We ran Boltzmann equation in r2SCAN on monoclinic Be2Te3Zn (Cc, no. 9) and found that its r2SCAN BTE coherent share of κ_lat at 300 K is 0.58 %, its κph anisotropy ratio (max/min, 300 K, r2SCAN-BTE) is 1.16, its lowest directional κL at 300 K (r2SCAN, phonon BTE) is 16.06 W/m-K, its mean phonon Γ/ω at 300 K (r2SCAN BTE) is 0.53 % and its r²SCAN-calculated mean κph at 300 K is 17.47 W/m-K. When hexagonal MgN3Nb2(21-30) (P63/mcm, no. 193) is calculated with r²SCAN, the electron work function is 3.28 eV. We ran r²SCAN on the (101) surface of AgSbTe (C2/m) and found that its γ_surf is 0.20 J/m2. We ran r²SCAN on tetragonal Ba4CaO15Zr5 (P4/mmm, no. 123) and found that its formation enthalpy is -3.56 eV per atom. When orthorhombic Ca3O7Sn2 (Cmc21, no. 36) is calculated with r²SCAN, the phononic thermal conductivity κph parallel to the crystallographic a axis at 300 K from the BTE at the r2SCAN level is 4.11 W/m-K, the lattice thermal cond. κ_latt ∥ b (T = 300 K, r2SCAN, Boltzmann eq.) is 4.87 W/m-K, the κL along c at 300 K (r2SCAN-BTE) is 5.31 W/m-K, the thermal-conductivity-weighted median phonon mean free path at 300 K from r2SCAN BTE calculations is 42.5 nm, the isotope-pure κph at T = 300 K, averaged over directions (BTE, r2SCAN) is 4.79 W/m-K and the four-phonon contribution to the total scattering rate of heat-carrying phonons at 300 K (BTE, r2SCAN) is 9.0 %. We ran Meep, on r2SCAN with the gap of HSE06 on monoclinic Al2GaN3 (Cm, no. 8) and found that its flat-lens zone efficiency at λ = 365 nm is 68.6 %. When CaCu2As2 (I4/mmm) is calculated with r²SCAN, the formation enthalpy is -0.56 eV per atom. We ran r²SCAN on orthorhombic Ni3Y2 (Cmce, no. 64) and found that its formation enthalpy is -0.36 eV per atom.